Simulation summary

Task: estimate the RPBE result for a lone iridium adatom at an A step on Ir(111) whose edge has indium in every second site (remark: the adatom is metastable, as it's lower once it enters or rearranges the surface; the added element's arrangement is assumed).
Answer: energy change on moving from the terrace to the foot of the step -1.228 eV

Q: What does r2SCAN+rVV10 give for a single Ru adatom at a B step (with a triangular microfacet) of Cu(111) (remark: the adatom is metastable, as it's lower once it enters or rearranges the surface)?
A: The energy change on moving from the terrace to the foot of the step is -0.998 eV.

Q: What does RPBE give for a single Rh adatom at a B-type step on Rh(111) with Ru in every other edge site (remark: the added element's arrangement is assumed)?
A: The energy change on moving from the terrace to the foot of the step is -0.899 eV.

Task: estimate the RPBE result for a single Ru adatom at a B step (with a triangular microfacet), with Ag in every third site of its edge, of Ru(0001) (remark: the adatom is metastable, as it's lower once it enters or rearranges the surface; functionals disagree on its spin; the added element's arrangement is assumed).
Answer: energy change on moving from the terrace to the foot of the step -0.466 eV

Q: What does r2SCAN+rVV10 give for a single Al adatom at a B-type step on Al(111) with Si in every other edge site (remark: the added element's arrangement is assumed)?
A: The energy change on moving from the terrace to the foot of the step is -0.700 eV.

Task: estimate the r2SCAN+rVV10 result for a single Ru adatom at an A step (with a square microfacet) of fcc Co(111).
Answer: energy change on moving from the terrace to the foot of the step -0.657 eV

Q: What does r2SCAN+rVV10 give for a lone Pt adatom at a B-type step edge on the Pt(111) surface (remark: the slab's magnetism may be an artefact)?
A: The energy change on moving from the terrace to the foot of the step is -0.940 eV.

Q: What does GGA-PBEsol give for an isolated Rh adatom at a close-packed step edge of Mo(110)?
A: The energy change on moving from the terrace to the foot of the step is -0.353 eV.